Simulation summary

Compound & Symmetry & Functional & Volume [Å³/atom] \\
\hline
Ge5Si4C3 & Cm & DFT-PBE & 16.3 \\